First-principles data

We ran r2SCAN+rVV10 on triclinic C₇H₁₆ClN₃SSn [P-1] and found that its formation energy is -0.17 eV per atom. We ran r2SCAN on orthorhombic MnCu₃ [Pmmn] (remark: metallic, and in good metals electrons carry most of the heat) and found that its bulk over shear modulus is 2.65, its longitudinal sound speed is 5.00 km/s, its transverse sound speed is 2.50 km/s, its mean sound speed is 2.81 km/s, its Debye temperature is 363 K and its minimum lattice thermal conductivity is 1.0 W/(m K). When cubic Ba₄Pt [Pm-3m] is calculated with r2SCAN, the colour CIELAB (L*) is 78, the colour CIELAB (a*) is 1, the colour CIELAB (b*) is 20 and the colour CIELAB (C*) is 20. We ran r2SCAN on tetragonal Mn₂Co₂NiIrAl₂ [P-4m2] and found that its plasma frequency is 3.45 eV, its rms Fermi velocity is 4.48 ×10⁵ m/s, its resistivity times mean free path is 19.4 ×10⁻¹⁶ Ω m², its lowest plasma frequency is 3.16 eV, its highest plasma frequency is 3.59 eV and its resistivity times mean free path along best axis is 17.8 ×10⁻¹⁶ Ω m². When orthorhombic Ti₃Rh₂Pt [Cmmm] is calculated with r2SCAN, the net magnetic moment is 0.00 μB per atom. We ran r2SCAN on tetragonal SrCu₂SiS₄ [I-42m] and found that its electron density of states mass is 0.57 m_e, its effective density of conduction states at 300 K is 1.1e+19 per cm³, its distance to the next conduction band is 1.04 eV, its hole mass is 0.82 m_e, its hole density of states mass is 1.0 m_e and its effective density of valence states at 300 K is 2.5e+19 per cm³. We ran r2SCAN on monoclinic CaLa₂IrO₆ [P2₁/c] and found that its electron mass (at 22° from the normal to the bc plane) is 4.8 m_e, its electron mass (along b) is 6.6 m_e and its electron mass (at 3° from [10−1]) is 20 m_e. We ran r2SCAN+rVV10 on monoclinic MgTcCl₆ [C2/m] and found that its theoretical least direct gap is 1.55 eV. When hexagonal Ti₂Mn₃Ge [P6₃/mmc] is calculated with r2SCAN, the plasma frequency is 2.22 eV, the rms Fermi velocity is 2.16 ×10⁵ m/s, the resistivity times mean free path is 23.0 ×10⁻¹⁶ Ω m², the lowest plasma frequency is 1.91 eV, the highest plasma frequency is 2.73 eV and the resistivity times mean free path along best axis is 15.7 ×10⁻¹⁶ Ω m². We ran r2SCAN on tetragonal SmTl [P4/mmm] and found that its states at the Fermi level per eV per atom of its element (Sm 5d) is 0.82, its states at the Fermi level per eV per atom of its element (Tl 6s) is 0.038 and its states at the Fermi level per eV per atom of its element (Tl 6p) is 0.25. We ran r2SCAN on ScMg5 [C2/m] and found that its volume is 22.9 Å³ per atom. When tetragonal YRh₂CuB [P4/mmm] is calculated with r2SCAN, the formation energy is -0.61 eV per atom.